harmonic transition-state theory on RPBE//rev-vdW-DF2 run on *SiCl(CH3)3 → *Si(CH3)3 + *Cl over Mo(110) finished: log10 k_b (s⁻¹ per site, unit coverages) at 300 °C = -0.9, log10 of the fraction of gas-phase collisions with the surface that lead to reaction at 300 °C = -11.2